Simulation summary

Task: estimate the DFT-r2SCAN result for Nb₁₀SrSiO₁₉ (P6₃, #173).
Answer: volume 12.2 A^3/atom

Q: What does r²SCAN+rVV10 give for AuTeSe (P2/c, #13)?
A: The ratio of absorption cross-section to particle volume for a small sphere suspended in water at wavelengths of 400 to 700 nm is 18 μm²/μm³ and the ratio of absorption cross-section to particle volume for a small sphere suspended in water at wavelengths of 700 to 1350 nm is 3.0 μm²/μm³.

Task: estimate the r²SCAN+rVV10 result for Zn₃PI₂Br (Pm, #6).
Answer: ΔEf -0.60 eV atom⁻¹

Task: estimate the r²SCAN+rVV10 result for RaCm₂Si₂S₈ (Cc, #9).
Answer: occupation number n_6d per Cm atom 1.8, occupation number n_5f per Cm atom 7.1, occupied Cm 5f band center relative to the VBM -2.48 eV, 3p orbital population per Si atom (occupied states) 2.2, 3p orbital population per S atom (occupied states) 4.7 and occupied S 3p band center relative to the valence band maximum -2.16 eV